formula; symmetry; case; method; surface energy [J/m²]
BaO (barium oxide); #194; (10-10) surface plane; r2SCAN; 0.58